transition-state theory with Eckart tunneling on PW6B95-D3(BJ)//ωB97X-D3(BJ) predicts that the gas-phase abstraction Ru(cymene)(tmm) + OH → Ru(cyclo[C(C(CH3)2)CHCHC(CH3)CHCH])(tmm) + H2O (cymene: p-cymene, tmm: trimethylenemethane) (remark: not checked against measurements; overstated, as the saddle lies below the reactants) has a decadic logarithm of the reaction rate constant in cm³ per molecule per second at 100 °C in the high-pressure limit of -9.4, a decadic logarithm of the reaction rate constant in cm³ per molecule per second at 200 °C in the high-pressure limit of -9.7, a decadic logarithm of the reaction rate constant in cm³ per molecule per second at 300 °C in the high-pressure limit of -10.2 and a decadic logarithm of the reaction rate constant in cm³ per molecule per second at 400 °C in the high-pressure limit of -10.6.
B3LYP-D4/C-PCM gives the second transition state in the aqueous cleavage of the Si-Si bond of Si(OH)3-SiH3 (a cluster model of silicon) by F⁻ (6 further explicit waters, etchant at 1 mol/L, associative path; at this point: Si-Si breaks) a Si–Si distance to the leaving group of 3.200 Å and an abs(ν_imag) of 132 cm⁻¹.
r2SCAN gives an In atom (bonded to 6 O; 3.67 Å from the defect) at an O vacancy holding one H (charge -1; as H on metal; the missing O was bonded to 2 In and 2 Zn; nearest metals Zn at 1.5 Å, In at 2.1 Å, In at 2.2 Å, Zn at 2.4 Å and In at 3.4 Å) in amorphous In-Ga-Zn oxide (In:Ga:Zn = 2:1:1) (remark: such values missed their lab check, which had only other elements; a learned potential made the glass; it may ionize in a larger cell; metals trap two of the electrons, and in HSE06 such forms are almost never as stable as charge +1; the sign means little, as η is near 1) a C_Q(¹¹⁵In) of 179 MHz and a quadrupolar asymmetry parameter ηQ of 0.93.
ωB97M-V//ωB97X-D3(BJ) predicts that gaseous MoO2Br2 (name: dibromodioxomolybdenum) (remark: not checked against measurements; unsure, as CCSD(T) disagrees) has a VDE (anion) of 3.35 eV.
LAK on r2SCAN geometries predicts that an O atom (bonded to 2 In and 1 Zn; 3.49 Å from the defect) at an O vacancy holding one H (charge -1; as H on metal; the missing O was bonded to 1 In and 3 Zn; nearest metals In at 1.6 Å, In at 1.8 Å, Zn at 2.0 Å, Zn at 3.6 Å and In at 3.9 Å) in amorphous InGaZnO4 (cooled at 270 K/ps) (remark: such values missed their lab check; a learned potential made the glass; metals trap two of the electrons, and in HSE06 such forms are almost never as stable as charge +1; includes a lasting rearrangement of the glass) has a C_Q (e²qQ/h) of ¹⁷O of 4.85 MHz.
PBEsol + Boltzmann transport with a constant mean free path predicts that Ti2CdC in P63/mmc (r2SCAN structure) (remark: the same calculation in r2SCAN missed its lab check; a component's sign depends on the scattering that is assumed; so anisotropic that a polycrystal's value can lie far from the mean) has an ordinary RH at 295 K (H ∥ a, low-field limit, negative if electron-like) of 4.52 ×10⁻¹⁰ m³/C, a RH (ordinary, B → 0, B ∥ c, T = 295 K, negative if electron-like) of 1.02 ×10⁻¹⁰ m³/C and an ordinary Hall effect (OHE) coefficient averaged over orientations at 295 K (weak field, negative for electrons) of 3.35 ×10⁻¹⁰ m³/C.
RPBE//r2SCAN+rVV10 predicts that the reaction MeSH → SMe* + H* (by S-H scission; MeSH = methanethiol) on clean (111) surface of copper (A = 0.88 nm² per cell) (remark: not checked against measurements) has a ΔEr for forming the adsorbed products from the non-interacting reactants of -0.34 eV.
r2SCAN + defect scattering theory gives AlZr in Cmcm, orthorhombic (remark: not checked against measurements) a Δρ0 per at.% excess Zr, Zr_Al antisite-compensated, dilute limit of 39.2 μΩ-cm and a Δρ0 per at.% excess Al, Al_Zr antisite-compensated, dilute limit of 37.0 μΩ-cm.
PBEsol on HSE06 geometries predicts that Ta on the Si site (TaSi) in β-silicon nitride (charge 0, spin 1/2, about Cs symmetry, nucleus: Ta with 5 N at 1.94 to 2.73 Å, part of the defect and with the most spin) (remark: transition-metal guests' couplings missed their lab check; much of the isotropic part may be the PAW potential's error; the PAW potential made test molecules' isotropic parts too large; the orbital term is left out, and may be large; the isotropic part lacks core polarization) has a ¹⁸¹Ta isotropic hyperfine constant a of -133 MHz.
PBEsol predicts that P42/nmc HfO₂ containing 6.25 cation% Gd, 3.12 cation% Ce and compensating vacancies on 1.56% of O sites (σ = 0, single SQS configuration, Hf₂₉Gd₂CeO₆₃) (remark: not checked against measurements; the tetragonal cell is distorted, and is tetragonal only on average; the cell is held, and may deform if free) has a tr(ε∞)/3 of 5.21.
ωB97M-V//ωB97X-D3(BJ) gives the gas-phase dissociation InCl2(NSi2H6)⁺ → InCl2⁺ + NSi2H6 (remark: not checked against measurements; the ion is at best metastable) a D(0 K) of 2.16 eV.
RPBE//rev-vdW-DF2 predicts that the reaction EtCpH* → (EtCp)* + H* on Co/Si-terminated CoSi2(110) (EtCpH: 1-ethylcyclopentadiene) (remark: not checked against measurements) has a reaction energy relative to isolated adsorbed species, without coadsorbate interactions of -0.10 eV.
r2SCAN+rVV10 predicts that H₂S on α-cristobalite SiO₂ (101) with 4.9 Si-H groups per square nanometre (intact molecule, surface coverage 0.61 nm^-2) has a closest nonbonded contact between adsorbate H and surface O of 2.52 Å and a largest S-H bond length change, adsorbed minus free molecule of 0.001 Å.
ωB97M-V/SMD//B3LYP-D4 gives the seventh intermediate in the aqueous cleavage of the Si-N bond of SiF3-NHSiH3 (a cluster model of silicon nitride) by water (helped by H2PO4⁻) (3 further explicit waters, etchant at 1 mol/L, associative path; at this point: adduct) a WBI of the Si–N bond to the leaving group of 0.40, an intrinsic atomic orbital (IAO) charge on the Si center of 1.93 e and a q_IAO(leaving N) of -0.94 e.
PBEsol predicts that defect-pyrochlore-type PbZrO₃ (at equilibrium lattice parameters) (remark: not checked against measurements; the defect-pyrochlore cell's phonons weren't tested) has a ΔE vs. perovskite of 594.2 meV per formula unit.
ωB97M-V with measured sublimation enthalpies gives the reaction of 1 mol of MoF₅ gas with 5/6 mol of B₂H₆ gas yielding 1 mol of solid Mo, 5/3 mol of BF₃ gas and 5/2 mol of H₂ gas (remark: this method missed its lab check) a heat of reaction at 298 K (ΔH) of -6.27 eV.
ωB97M-V//ωB97X-D3(BJ) gives gaseous TiOI⁻ (triplet, anion of: iodooxotitanium) (remark: the singlet is spin-contaminated, so the true gap is probably about twice this) a ΔE_elec(singlet − triplet) of 0.14 eV.
HSE06 on r2SCAN+rVV10 geometries gives a freestanding nanosheet of polar Pmn2_1-phase HfO₂ with (101) faces and 8 cation layers (Miller indices based on a 3.4 × 5.1 × 3.8 Å unit cell, unpassivated, surfaces named according to the polarization before relaxation) (remark: not checked against measurements; the film left that phase as it relaxed, and what it became depends on the search; the k-mesh can miss a band edge) an ionization energy at the positive polar face of 8.26 eV, an ionization energy of the negative polar surface of 8.13 eV, an electron affinity of the positive polar surface of 2.93 eV, a P− surface electron affinity of 2.80 eV and a calculated VBM–CBM gap (counting any surface states) of 5.33 eV.
r2SCAN+rVV10 predicts that dimethylbis(methylcyclopentadienyl)hafnium adsorbed on a full inhibitor layer of aniline (bound by aniline → C6H6N* + ½ H2; 2.0 per nm²) on clean (110) surface of tungsten (A = 1.48 nm² per cell) (remark: not checked against measurements) has a molecular adsorption energy (negative if bound) of -1.12 eV.
r2SCAN predicts that Ir on the C site (IrC) in 3C-silicon carbide in F4̄3m, cubic (defect charge of +1) has an Ir self-force constant (same in all directions) of 29.9 eV/Å².
harmonic transition-state theory on optB88-vdW//rev-vdW-DF2 gives the reaction Al(CH3)3F* → Al(CH3)2F* + CH3* on Ru(0001) (remark: the same calculation in rev-vdW-DF2 missed its lab check on barriers; a bond is so stretched that an adsorbate may be little more than its pieces; a pose with a barely broken bond is lower; a reactant or product has no intact minimum) a log10 of the rate constant of the forward reaction in s⁻¹ at 200 °C of 11.7, a log10 of the rate constant of the forward reaction in s⁻¹ at 300 °C of 11.8 and a log10 of the rate constant of the forward reaction in s⁻¹ at 400 °C of 11.8.
B3LYP-D4/C-PCM predicts that the wet-etch step in which HCl in water breaks the Ge-O bond of the GeO₂ cluster model GeF₃-OGe(OH)₃ (with 3 extra water molecules treated explicitly, 1 mol L⁻¹ preassembled etchant, via an associative pathway) (remark: this method missed its lab check) has a Gibbs free energy rise ΔG (25 °C, between the two barrier-defining points of ωB97M-V) of 20.7 kJ/mol.
HSE06 on r2SCAN+rVV10 geometries gives Al₀.₆₇Sc₀.₃₃N (wurtzite), Ga content 8.33% of cation sites ((0001) thin film, in-plane biaxial strain +2%, one Al₂₈Sc₁₆Ga₄N₄₈ quasirandom supercell, homogeneous ferroelectric switching along the path through the planar h-BN-like configuration) (remark: not checked against measurements) a switching barrier Eb of 130.9 meV per formula unit.
RPBE predicts that zinc oxide (ZnO) in P6₃mc, hexagonal (wurtzite phase, under pure shear stress on the (101̄0) plane in the [1̄21̄0] direction) (remark: the same calculation in r2SCAN missed its lab check) has a theoretical strength in shear τth (first local maximum of the Cauchy stress) of 7.46 GPa.
ωB97M-V//ωB97X-D3(BJ) predicts that gaseous V(OiPr)3 (name: triisopropoxovanadium) has a proportion of V 3d character in the vertically ionised molecular orbital of 78 %, a proportion of O 2p character in the vertically ionised molecular orbital of 15 % and an RMS radius of the orbital vacated by vertical ionization of 1.2 Å.
r2SCAN gives an In atom (bonded to 5 O; 3.79 Å from the defect) at an O vacancy (charge 0; the missing O was bonded to 3 In; nearest metals In at 1.3 Å, In at 1.9 Å, In at 2.6 Å, In at 3.6 Å and Zn at 3.8 Å) in amorphous InGaZnO_x (In/Ga/Zn molar ratio 3/1/2) (remark: not checked against measurements; a learned potential made the glass; with the core hole its sign may differ) an In 1s BE shift (initial state only) vs. mean In BE of the defect-free film of -0.06 eV and an initial-state In 1s core-level binding energy shift relative to the same atom in the defect-free structure of -0.05 eV.
r2SCAN+rVV10 gives the reaction Si-O + NH3 → Si-NH2 + H-O of one molecule with one Si-O bond in non-crystalline SiO₂ with 1 mol of OH per 6 mol of Si (simulation cell Si₃₆O₇₅H₆) (single typical site, bond length 1.62 Å, target Si coordination: 4 O, leaving O coordination: 2 Si, bond angle at O: 137°, molecule alongside but not yet reacted) (remark: the glass is a bond-switching model) a Si···O separation of the attacked centre and the leaving atom of 1.62 Å, a distance between the attacked Si and the N of the molecule of 3.68 Å, a N(molecule)–H(transferred) distance of 1.02 Å and an internuclear distance r from the migrating H to the leaving-group O of 4.45 Å.
HSE06 gives V_O with added N near the a-Al₂O₃/a-In₃GaZn₂O₈ interface (d_int = 0.4 Å (in a-Al₂O₃, from interface #2)) (remark: one site in one model; includes a wider rearrangement of the stack; not checked against measurements) an energy released on binding a free N atom, with the defect in charge state +1 both before and after of 4.03 eV and an energy released on binding a free N atom, with the defect in charge state 0 both before and after of 4.21 eV.
HSE06-D3(BJ)//r2SCAN+rVV10 with a ωB97M-V cluster correction gives the etch step (*Si)(*SiH)2SiH + H2O(g) + H2O(g) → (*Si)(*SiH)SiH(OH) + *SiH2 + H2O(g) (H2O breaking the Si-Si chain bond, with a second H2O as the proton's relay) on H-terminated Si(110) (one H per surface Si atom) (simulation cell of 1.25 nm²) (remark: not checked against measurements) an E(slab with both reactants co-adsorbed) − E(slab) − ΣE(isolated molecules) of -0.49 eV, an energy of the separated products relative to the separated reactants of 0.14 eV, a relative energy of the adsorbed product state (separated reactants = 0) of -0.18 eV and a desorption energy of the gas-phase product of 0.33 eV.
B2GP-PLYP-D3(BJ)//ωB97X-D3(BJ) predicts that the gas-phase dissociation CF3C≡CH → CF3CC + H (parent molecule: 3,3,3-trifluoropropyne) (remark: not checked against measurements) has a D_0 of 5.82 eV.
LAK ΔSCF on r2SCAN geometries predicts that a Si atom (bonded to 5 O at 1.63 to 1.81 Å; bonded to the added O; 3.8 Å into the amorphous SiO2 from the electrode's outer plane) at interstitial O (2.0 Å into the amorphous SiO2 from the electrode's outer plane) in a stack of a-HfO₂/a-SiO₂ MIM structure (TiN(001) electrodes, added O dose of 1.7 × 10¹⁴ atoms/cm²) (remark: atoms' shifts narrowly missed their lab check; one small model of the interface; the frozen core made Si's shifts 12% too large in test molecules) has a Si 2p core-level shift relative to the same atom in the defect-free structure of -1.07 eV.
r2SCAN+rVV10 predicts that the reaction C5H13O3Si* + H2O → C5H14O3Si + OH* at a full inhibitor layer of trimethoxy(propyl)silane (bound by Si(nPr)(OMe)3 + H* → SiC5H13O2* + CH4O; 1.6 per nm²) on amorphous Ta₂O₅ surface with an OH density of 4.7 nm⁻² (A = 1.27 nm² per cell) (remark: one patch of a glass that a learned potential made; the slab has a lower form) has a product-state length of the newly formed O–Ta bond of 1.93 Å.